Calculated properties

r²SCAN predicts that an O atom (bonded to 1 In and 3 Ga; 3.15 Å from the defect) at interstitial H (charge +1; as a hydroxyl; nearest metals Ga at 2.3 Å, In at 2.6 Å, Ga at 2.8 Å, Ga at 2.8 Å and Ga at 2.9 Å) in amorphous In-Ga-Zn oxide (In:Ga:Zn = 1:2:1) (remark: such values missed their lab check; a learned potential made the glass) has a quadrupole coupling C_Q of ¹⁷O of 2.41 MHz and a field-gradient asymmetry η of 0.45. r2SCAN+rVV10 gives a free-standing (111) film of 5 cation layers cut from cubic (Fm-3m) HfO2 (with 2 H2O taken up on each face per 44 Å² cell) (remark: not checked against measurements; the film left that phase as it relaxed, and what it became depends on the search; sensitive to the arrangement of H) a magnitude of the difference between its faces' vacuum levels of 0.93 eV. r²SCAN gives interstitial H near the interface of Si3N4 on the polar faces of GaN (2.7 Å into the amorphous Si3N4 from interface 1, the Ga face, (0001), of GaN against Si3N4, bonded to 1 N at charge +2, bonded to 1 Si at charge -1) (remark: one site in one model; shallow levels aren't counted; the defect moves or rebonds away from this site; its depth differs with its charge) a stable charge with the Fermi level at the VBM of GaN of 1 e and a stable charge with the Fermi level at the CBM of GaN of -1 e. PBEsol ΔSCF on r2SCAN+rVV10 geometries predicts that a V atom (in C6H13O3V; bonded to 3 O, and to 2 O of the surface) of the adsorbed product of the step O-VO(OiPr)2* + H → O-VO(OiPr)(OCMe2)* + H2 (earlier: VO(OiPr)3 binds at O-H and loses OiPr as iPrOH) on (101)-oriented α-cristobalite SiO₂ with a single-silanol surface concentration of 4.9 × 10¹⁴ cm⁻² (areal coverage of 0.61 per square nanometer) (remark: not checked against measurements; the product may have lower forms; about the mean of a spin-split line; less sure for a transition metal in a compound) has a core-level V 2p3/2 binding-energy shift (relative to V bonded to 4 O in gaseous VO(OiPr)3) of -1.05 eV. HSE gives the Ti-F pair (Ti_Si–Fᵢ) in 4H-carborundum (4H polytype, charge 0, spin 1/2, on the quasi-cubic site of Si, about Cs symmetry, nucleus: Ti with 1 F at 1.87 Å, 4 C at 1.99 to 2.20 Å and 3 Si at 2.53 to 2.58 Å, part of the defect and with the most spin) (remark: not checked against measurements; this charge is never the stable one) a quadrupole coupling eQVzz/h of ⁴⁷Ti of -23.2 MHz and a field-gradient asymmetry η of 0.65. rev-vdW-DF2 gives HF adsorbed on Rh(111) precovered with 11.9 F per nm² (1.01 nm² cell) (remark: this method missed its lab check on clean surfaces; an adsorbed state may be short-lived; it binds differently on the clean surface) a change in adsorption energy from the clean surface (positive if weaker) of -0.47 eV. DD-r2SCAN predicts that Mg on Al's site next to a vacancy of Al in wurtzite AlN in P63mc (net spin 2 μB at charge +2 and 1 μB at charge +1, in a metastable form at charge +1) (remark: the same atoms are lower as another defect; one charge is never the lowest (negative U); such values missed their lab check) has a relaxation energy (charge +2, from the geometry of charge +1) of 0.84 eV, a Huang Rhys factor (charge +2, from the geometry of charge +1) of 12, an effective phonon energy (charge +2, along the +2/+1 configuration coordinate) of 63 meV, a relaxation energy (charge +1, from the geometry of charge +2) of 0.84 eV, a Huang Rhys factor (charge +1, from the geometry of charge +2) of 12 and an effective phonon energy (charge +1, along the +2/+1 configuration coordinate) of 65 meV. HSE06 ΔSCF on r2SCAN+rVV10 geometries gives a Cl atom (bonded to Si, and to Si of the surface; Cl-Si 2.48 Å, Cl-surface Si 2.08 Å) of intact adsorbed Si2Cl6 on clean β-Si₃N₄(0001) surface (areal coverage of 0.67 per square nanometer) (remark: not checked against measurements; the surface is metastable, as it has a lower form; partly dissociated, with a bond stretched by over 18%; at best metastable, as a reacted form is lower) a core-level Cl 2p3/2 binding-energy shift (relative to Cl bonded to Si in gaseous Si2Cl6) of -0.99 eV. DD-PBE0 on HSE06 geometries gives the W-O pair (W_Hf–Oᵢ) in hafnium zirconate in Pc, No. 7 (polar orthorhombic phase, Hf and Zr in alternate (001) planes, charge -1, spin 1/2, about C1 symmetry, nucleus: Zr with 7 O at 2.05 to 2.28 Å, 3.48 Å from the atom with the most spin) (remark: not checked against measurements) a quadrupole coupling eQVzz/h of ⁹¹Zr of -34.7 MHz. harmonic transition-state theory on rev-vdW-DF2 predicts that the bond-breaking step CH₃OH* → CH₃O* + hydrogen adatom on iridium (111) with a preadsorbed PF₃ density of 2.9 nm⁻² (A = 1.03 nm²) (remark: this method missed its lab check on clean surfaces' barriers) has a log10 of the forward rate constant in s⁻¹ (200 °C) of 5.6, a log10 of the forward rate constant in s⁻¹ (300 °C) of 6.7, a log10 of the forward rate constant in s⁻¹ (400 °C) of 7.6 and a log10 of the backward rate constant in s⁻¹ (300 °C, per site at unit coverages) of 8.0. collision-limit rate theory on CCSD(T)//ωB97X-D3(BJ) predicts that the gas-phase ligand-exchange reaction WH₂Cl₃ + BH₃ → WH₃Cl₂ + BH₂Cl (remark: not checked against measurements; no saddle was found, and the real rate may be far lower; a structure keeps a stray imaginary mode; strong spin-orbit coupling is left out) has a log10 of an upper bound on the rate constant in cm³ molecule⁻¹ s⁻¹ (100 °C, high-pressure limit) of -10.2, a log10 of an upper bound on the rate constant in cm³ molecule⁻¹ s⁻¹ (200 °C, high-pressure limit) of -9.9, a log10 of an upper bound on the rate constant in cm³ molecule⁻¹ s⁻¹ (300 °C, high-pressure limit) of -9.7 and a log10 of an upper bound on the rate constant in cm³ molecule⁻¹ s⁻¹ (400 °C, high-pressure limit) of -9.6. r2SCAN+rVV10 gives rock salt-type ZnO:Li,Al (16.7% Li, 16.7% Al, relative to all cations) (zero stress, one Zn₃₂Li₈Al₈O₄₈ special quasirandom structure (SQS)) an effective coordination number of Zn of 5.7, a mean bond length of Zn of 2.103 Å, an effective coordination number of Al of 5.9, a mean bond length of Al of 1.938 Å, an effective coordination number of Li of 5.7 and a mean bond length of Li of 2.125 Å.